Calculated properties

| compound | symmetry | system | functional | volume [Å³/atom] |
|---|---|---|---|---|
| full-Heusler Co2FeAl | - | uniaxial strain ∥ [111]: -0.75% | EAM (force field) | 12.1 |
| ordered Zr0.5Ti0.5CoCuIn | P-4m2 | -0.8% biaxial strain parallel to (110) | DFT-PBEsol | 14.6 |
| BeAg2TiS4 | I-42m | uniaxial strain ∥ [100]: -2% | r²SCAN+rVV10 | 19.9 |
| AgTaWMo | Cmm2 | - | EAM (force field) | 16.9 |
| ordered Mg0.5Cd0.25Zn0.25O | Cm | +1% biaxial strain parallel to (001) | DFT-r2SCAN | 13.0 |
| YGe3 | Cmcm | uniaxial strain ∥ [010]: -2% | r²SCAN+D3(BJ)-ATM | 20.2 |
| HfSnSe3Te | P3m1 | - | vdW-DF3-opt1 | 26.4 |
| RaSr2Se3 | P-3m1 | +2% biaxial strain parallel to (11-20) | DFT-r2SCAN | 34.7 |